Calculated properties

Crystal  Symmetry  Case  Theory  Ionization energy [eV]
Cu2SiSe3  Cmc21  (100) facet, 17.2 Å film  GGA-PBEsol  4.76
trirutile MgBi2O6  -  (001) facet, 14.7 Å film  r²SCAN  6.90
SrCuInSe3  P21/m  (010) facet, 8.1 Å film  GGA-PBEsol  5.00
Tl2HgGeTe4  I-42m  (100) surface, 12.5 Å film  GGA-PBEsol  4.97
CdZn2Te3  Imm2  (010) facet, 6.6 Å film  GGA-PBEsol  5.23
In2PBi  I-42d  (110) facet, 4.5 Å film  r²SCAN  5.01
TlAt  Fm-3m  (001) surface, 3.5 Å film  HSE  5.50
CdBr2 (cadmium dibromide)  R-3m  two-dimensional (2D) nanosheet, 1 layer  r2SCAN+D3(BJ)  7.59